Computed values

With HSE06-D3(BJ)//r2SCAN+rVV10, we obtain for the etch step (*N)3SiF + HF(g) + HF(g) → (*N)2SiF2 + *NH + HF(g) (HF breaking the Si-N back bond, with a second HF as the proton's relay) on amorphous Si₃N₄ with NH₂ and NH surface densities of 4.3 and 4.3 nm⁻² (reacting Si: initial d(Si-F) = 1.60 Å, d(Si-N) = 1.73, 1.76, 1.78 Å, 1.78 Å bond broken, 1.16 nm² supercell) (remark: one patch of a glass that a learned potential made; one site of one small amorphous model; the surface is metastable, as it has a lower form) a calculated gap between the highest occupied and lowest unoccupied levels of the thin slab before reaction, including surface states of 4.57 eV, a HOMO level of the slab before the etch step (E_vac = 0) of -5.57 eV and a lowest unoccupied level of the slab relative to the vacuum level before reaction of -1.00 eV.

With HSE06-D3(BJ)//r2SCAN+rVV10, we obtain for the reaction O-H* + AlH3(NEtMe2) → O-AlH2(NEtMe2)* + H2 (first ligand exchange) on α-cristobalite SiO₂(101) surface with 4.9 single silanol groups/nm² (A_cell = 1.63 nm²) a calculated gap between the highest occupied and lowest unoccupied levels of the unreacted thin slab (surface states included) of 7.75 eV, an E_HOMO (slab, vs. vacuum, before reaction) of -9.20 eV, a slab LUMO energy relative to vacuum before the reaction step of -1.44 eV, a calculated thin-slab E_g at the TS including surface states of 6.14 eV, a calculated gap between the highest occupied and lowest unoccupied levels of the reacted thin slab (surface states included, any gaseous product removed) of 6.70 eV and a vacuum-aligned highest occupied eigenvalue of the slab in the final state without any gas-phase product of -7.38 eV.

Calculations on the etch step (*Ge)2(*GeH)GeH + NF2(g) → (*Ge)2(*GeH)Ge• + NHF2(g) (NF2• taking H) on Ge(100)-2×1 with the dangling bond of every dimer atom saturated by one H (A_cell = 1.28 nm²) with HSE06-D3(BJ)//r2SCAN+rVV10 (remark: its k-points omit Γ, so the gap may be too wide) yield a calculated gap between the highest occupied and lowest unoccupied levels of the thin slab before reaction, including surface states of 1.74 eV, a HOMO level of the slab before the etch step (E_vac = 0) of -5.11 eV, a lowest unoccupied level of the slab relative to the vacuum level before reaction of -3.36 eV, a calculated E_g of the thin slab at the TS, surface states included of 1.07 eV, a calculated electronic band gap of the thin slab model at the end of the step, including surface states, with any evolved gas removed of 1.10 eV and a vacuum-aligned highest occupied level of the product slab, free of gaseous products of -5.12 eV.

Calculations on the etch step (*Si)GeCl3 + *Ge-Cl → *Si + *Ge + GeCl4(g) (GeCl4 leaving, with a neighbour's Cl; once the site has reacted with 2 Cl2) on dimerized Si₀.₅Ge₀.₅(100)-(2×1) with all dimer atoms singly capped by chlorine (at the Ge that starts bonded to Cl at 2.18, Cl at 2.18, Cl at 2.19, Cl at 2.78 and Si at 2.53 Å, whose 2.53 Å bond breaks, 1.22 nm² cell) with r2SCAN+rVV10 (remark: includes the strain of a crowded layer; its k-points omit Γ, so the gap may be too wide; may include the relief of strain in an etched pit; one random arrangement of the alloy) yield a calculated electronic band gap of the thin slab model at the end of the step, including surface states, with any evolved gas removed of 0.72 eV.

Calculations on the etch step (*O)Si(OH)3 + H2O(g) → *OH + Si(OH)4(g) (H2O breaking the last Si-O back bond; once the site has reacted with 2 H2O) on amorphous Si₂N₂O surface with 1.7 NH₂/nm², 3.4 OH/nm² and 3.4 NH/nm² (Si site with initial Si-O bond lengths of 1.62, 1.62, 1.63 and 1.63 Å, cleavage of the 1.62 Å bond, 1.18 nm² surface cell) with HSE06-D3(BJ)//r2SCAN+rVV10 (remark: one patch of a glass that a learned potential made; one site of one small amorphous model; the surface is metastable, as it has a lower form) yield a calculated gap between the highest occupied and lowest unoccupied levels of the thin slab before reaction, including surface states of 5.28 eV, a HOMO level of the slab before the etch step (E_vac = 0) of -6.52 eV and a lowest unoccupied level of the slab relative to the vacuum level before reaction of -1.23 eV.

With HSE06-D3(BJ)//r2SCAN+rVV10, we obtain for the etch step F2(g) → F (on 2 La and 1 O) + F (on 3 La), with the surface's La-O formed (F2 breaking its F-F bond) on bare (0001) surface of hexagonal La₂O₃ (A_cell = 1.20 nm²) a calculated gap between the highest occupied and lowest unoccupied levels of the thin slab before reaction, including surface states of 5.38 eV, a HOMO level of the slab before the etch step (E_vac = 0) of -6.45 eV, a lowest unoccupied level of the slab relative to the vacuum level before reaction of -1.07 eV and a calculated electronic gap of the thin slab model with surface-bound products, counting surface states of 3.32 eV.

Calculations on the reaction PH3(g) → PH2* + H* (dissociative adsorption) at the two atoms of one dimer (bare As and bare As) on clean AlAs(001) with a c(4×4)β surface reconstruction (block-centre dimer, cell 1.28 nm²) with r2SCAN+rVV10 (remark: its k-points omit Γ, so the gap may be too wide) yield a calculated gap between the highest occupied and lowest unoccupied levels of the unreacted thin slab (surface states included) of 1.17 eV and a calculated thin-slab E_g at the TS including surface states of 0.96 eV.

With HSE06-D3(BJ)//r2SCAN+rVV10, we obtain for the etch step F2(g) → 2 F (together on 1 Se) (F2 breaking its F-F bond) on monolayer MoSe2 (1.51 nm² cell) (remark: its k-points omit Γ, so the gap may be too wide) a calculated gap between the highest occupied and lowest unoccupied levels of the thin slab before reaction, including surface states of 2.01 eV, a HOMO level of the slab before the etch step (E_vac = 0) of -5.75 eV, a lowest unoccupied level of the slab relative to the vacuum level before reaction of -3.74 eV and a calculated electronic gap of the thin slab model with surface-bound products, counting surface states of 1.68 eV.

With HSE06-D3(BJ)//r2SCAN+rVV10, we obtain for the reaction SiH3* → SiH2* + H* (decomposition of an adsorbed fragment; the group's H moves to a surface Al atom that is three or more bonds from its site, and its Si atom bonds to a surface N atom that is two bonds from its site) at two bonded surface atoms (Al-H and N-SiH3) on otherwise clean AlN(10-10) (1.23 nm² cell) (remark: its k-points omit Γ, so the gap may be too wide) a calculated gap between the highest occupied and lowest unoccupied levels of the unreacted thin slab (surface states included) of 4.05 eV, an E_HOMO (slab, vs. vacuum, before reaction) of -6.12 eV, a slab LUMO energy relative to vacuum before the reaction step of -2.08 eV and a calculated E_gap (thin slab, incl. surface states, products adsorbed) of 3.20 eV.

With HSE06-D3(BJ)//r2SCAN+rVV10, we obtain for the etch step (*Si)2(*SiH)SiH + H2O2(g) → (*Si)(*SiH)SiH(OH) + *Si(OH) (H2O2 breaking the Si-Si back bond; doped with P; P in place of a subsurface Si, two bonds from the site) on Si(100)-2×1 with the dangling bond of every dimer atom saturated by one H (A_cell = 1.18 nm²) (remark: a state is metallic, and so sensitive to the k-mesh; for very heavy doping, and the dopant's effect is uncertain by about 0.1 eV; its electronic state is in doubt; its k-points omit Γ, so the gap may be too wide) a calculated electronic band gap of the thin slab model at the end of the step, including surface states, with any evolved gas removed of 0.11 eV, a vacuum-aligned highest occupied level of the product slab, free of gaseous products of -3.22 eV and a vacuum-referenced energy of the slab's lowest unoccupied state after reaction and desorption of any volatile product of -3.11 eV.

Calculations on the reaction O-Zr(NMe2)3* + H2O → O-Zr(NMe2)2(OH)* + HNMe2 (co-reactant's ligand exchange; following O-H* + Zr(NMe2)4 → O-Zr(NMe2)3* + HNMe2; the grafted Zr is bonded to two O and one OH of the surface) on hydroxylated monoclinic HfO₂(001) surface bearing 7.6 bridging OH per nm² (A_cell = 1.06 nm²) with HSE06-D3(BJ)//r2SCAN+rVV10 yield a calculated gap between the highest occupied and lowest unoccupied levels of the unreacted thin slab (surface states included) of 4.03 eV, an E_HOMO (slab, vs. vacuum, before reaction) of -5.47 eV, a slab LUMO energy relative to vacuum before the reaction step of -1.44 eV, a calculated thin-slab E_g at the TS including surface states of 4.49 eV, a calculated gap between the highest occupied and lowest unoccupied levels of the reacted thin slab (surface states included, any gaseous product removed) of 4.72 eV and a vacuum-aligned highest occupied eigenvalue of the slab in the final state without any gas-phase product of -5.88 eV.

With HSE06-D3(BJ)//r2SCAN+rVV10, we obtain for the etch step *AsH + HF(g) → F (on 1 Ga) + *AsH-H (HF splitting its H-F bond; once the site has reacted with 1 HF) on clean (110) facet of GaAs (A_cell = 1.35 nm²) (remark: its k-points omit Γ, so the gap may be too wide) a calculated gap between the highest occupied and lowest unoccupied levels of the thin slab before reaction, including surface states of 2.06 eV, a HOMO level of the slab before the etch step (E_vac = 0) of -5.92 eV, a lowest unoccupied level of the slab relative to the vacuum level before reaction of -3.86 eV, a calculated E_g of the thin slab at the TS, surface states included of 2.08 eV and a calculated electronic gap of the thin slab model with surface-bound products, counting surface states of 2.08 eV.